PBEsol gives manganese copper nickel telluride (MnCu2NiTe4) (space group P-42m) a DOS near EF (about ±0.4 eV) of 0.658 states/eV per atom and a maximum spin magnetic moment on a single atom of 2.997 μB. PBEsol gives indium tin iodide (In2SnI4) (space group C2/m) (remark: without LO-TO splitting) a top zone-centre optical mode of 114 cm⁻¹. PBEsol predicts that white tin (tin) (+1.2% uniaxial strain along [001]) has a DOS near EF (about ±0.2 eV) of 0.469 states/eV per atom, an average band velocity magnitude at EF of 12.66 10⁵ m/s, an E_strain of 0.612 meV atom⁻¹ and an applied uniaxial stress (σ > 0 for tension) of 0.826 GPa. LAK gives lead mercury selenide (Pb3Hg2Se5) (space group R-3m) (remark: doubtful: so small a gap may close between the k-points) a calculated band gap of 0.1 eV. DD-RSH-CAM+SOC gives C8H6Br4 (space group P-1) a calculated band gap of 5.7 eV. MACE-MPA-0 (machine-learned potential) predicts that Y2AsBi (space group P4/mmm) has a bulk modulus B of 62 GPa. r2SCAN+rVV10 gives Nb2NiS4Se2 (space group C2/m) (+1.2% shear strain between [001] and [010]) a DOS near EF (about ±0.2 eV) of 0.174 states/eV per atom. MS-B86bl gives iridium aluminum oxide (IrAlO4) (space group I41md) (at 10 GPa) a DOS near EF (about ±0.4 eV) of 0.291 states/eV per atom.